Q: What does the study of doping limits (r²SCAN, against HSE06's band edges) give for MgZrO3 (magnesium zirconate) (R3c)?
A: The depth of the n-type pinning level below the bottom of the conduction band is 0.99 eV and the p-type doping limit above the VBM is 2.22 eV.

Task: estimate the HSE06 hybrid DFT result for Sn3Sr4O10 (Pbca).
Answer: computed direct gap Eg^dir 3.93 eV

Q: What does fully quasi-harmonic phonons in HSE06 (with r²SCAN's k-mesh correction) give for Ga4Sr3O9 (P-1)?
A: The HSE06 fully quasi-harmonic mean linear CTE at 300 K is 7.3 ×10⁻⁶ K⁻¹.

Task: estimate the DFT (PBEsol) result for Ti2NbC2 (C2/c).
Answer: volume 12.2 Å3/atom

Q: What does HSE06 with spin-orbit coupling where it matters, at 300 K give for CaBe2N2 (I4/mcm)?
A: The hole density-of-states effective mass (HSE06) is 4.52 mₑ.

Task: estimate the HSE06 hybrid DFT result for TaCu2AgS4 (P-42m).
Answer: computed band gap 2.86 eV

Task: estimate the the study of a defect in HSE06 (with r²SCAN+rVV10's lattice and size correction) result for Ga replacing Cd in CdS2O6F2 (cadmium fluorosulfate) (P-3).
Answer: HSE06 donor charge transition level below the conduction band minimum 2.01 eV, HSE06 defect acceptor level above the VBM 4.68 eV and distance of the deepest charge transition level from the closer band edge, calculated with HSE06 2.01 eV

Q: What does r²SCAN+rVV10 give for InBi3S6 (R3m)?
A: The ρ_calc is 6.16 g/cm3, the energy above the lowest-energy combination of other phases is 42 meV atom⁻¹ and the cohesive energy (E_coh) is 3.35 eV atom⁻¹.

Q: What does r2SCAN meta-GGA give for the (110) surface plane of GaTb3O6 (Cmc2_1)?
A: The E_surf is 1.14 J/m^2.

Task: estimate the r²SCAN+rVV10 result for the (010) surface plane of Ga2CdCl8 (Pc).
Answer: ionization energy 8.19 eV

Q: What does r2SCAN meta-GGA give for DyTlTe4 (P4/nbm)?
A: The ρ_calc is 7.20 g/cm3 and the energy above the lowest-energy combination of other phases is 16 meV atom⁻¹.

Q: What does r2SCAN meta-GGA give for Ca24Ru5VO36 (P-3)?
A: The volume is 12.7 Å3/atom.